DFT results

free-standing (-111) slab of monoclinic (P21/c) ZrO2 with 6 cation layers, clean surfaces, 2 Sc substituting for Zr and 1 O vacancy per 44 Å² cell, dopants in the surface cation layer by r2SCAN on r2SCAN+rVV10 geometries (remark: not checked against measurements) → ΔE_sol for host + bixbyite Sc2O3 → Sc-doped host + monoclinic ZrO2 0.149 eV per Sc, vacuum-level step change ΔΔE_vac (doped minus undoped, dopant side minus opposite side) -0.73 eV